First-principles data

TiTaAlN [P-6m2, hexagonal] by r²SCAN => formation energy per atom -1.04 eV/atom
ScCdGa [P-6m2] by HSE06 => θ_D from the mean sound velocity 339.4 K
tellurantimony (antimony telluride), -1.6% axial strain in the [1-100] direction by HSE06+D3(BJ) => energy relative to the unstrained structure 1.703 meV per atom, uniaxial stress (tension positive) -1.096 GPa
Mg4TiAg [P4/mmm, tetragonal] by GGA-PBEsol (remark: doubtful) => electrical resistivity at 300 K 20.1 μΩ-cm
bismuth dioxide [C2/c, monoclinic], +3% axial strain in the [001] direction by GGA-PBEsol => ε(0) 27.7
Ti4N3 [Cmmm], -1.5% uniaxial strain along [010] by r²SCAN => volume per atom 10.7 A^3/atom
MgSc2ZrN4 [I-42m, tetragonal] by MACE-MPA-0 (machine-learned potential) => formation energy per atom -1.46 eV/atom
ordered Hf0.5Ti0.5Se2 [P2/m, monoclinic], under an applied pressure of 4 GPa by vdW-DF2 => electronic density of states near the Fermi level (within about 0.2 eV) 0.229 states/eV per atom
Li2InGaS4 [I-4] by DD-r2SCANH => computed energy band gap 4.46 eV
orthorhombic germanium monosulfide by rVV10 => computed energy band gap 1.29 eV; vs experiment: band gap 1.8 eV (300 K)
Mg3MoP4 [Pmn21, orthorhombic], -1% axial strain in the [100] direction by r²SCAN (remark: without LO-TO splitting) => highest Γ-point phonon frequency 428 cm-1
Ga7AlN5As3 [P3m1, trigonal] by GGA-PBEsol => lattice constant a 6.961 Å, unit cell dimension c 5.713 Å, crystal density 5.609 g cm⁻³, ⟨d_NN⟩ 2.041 Å, distance from aluminum to the closest atom in its first coordination shell 2.029 Å, longest Al–neighbour distance in the first coordination sphere 2.031 Å
HfCuGe [P63/mmc, hexagonal] by r²SCAN => formation energy per atom -0.48 eV/atom
ScAuO2 [R-3m] by HSE06 => computed smallest valence-to-conduction band gap at the same k-point 3.015 eV
BaPt2Al2 [I4/mmm] by GGA-PBEsol => frequency of the lowest Γ-point optical mode (negative values denote imaginary frequencies) 92.92 cm-1, basal-plane ρ_e-ph at 300 K 13.12 μΩ-cm, phonon resistivity ρ_ph parallel to c at T = 300 K 28.93 μΩ-cm, e-ph coupling constant 0.387, electronic MFP λ_e (T = 300 K) 8.275 nm
CdInBiSe [R3m, rhombohedral] by r²SCAN => crystal density 6.333 g cm⁻³, ⟨d_NN⟩ 2.738 Å, lattice constant a 4.591 Å, unit cell dimension c 22.20 Å, average of the 4 shortest interatomic distances from the Bi site 2.858 Å